Relaxed structures from a DFT study of the gas-phase ligand exchange TiH3Br + SiH4 → TiH4 + SiH3Br

They can include metastable forms and fragments. Learned potentials proposed many of the starting structures.

The reactants' complex (1 Br, 7 H, 1 Si and 1 Ti atoms, singlet), relaxed in ωB97X-D3(BJ):
10
pbc="F F F"
Ti 0.168 -1.011 -0.496
Br 2.228 -1.719 -1.381
H -0.677 0.39 -0.982
H -0.895 -1.078 -1.77
H -0.439 -2.133 0.618
Si -0.168 1.177 0.685
H 1.139 0.623 0.094
H 0.329 1.637 2.015
H -0.746 -0.202 1.076
H -0.94 2.316 0.142
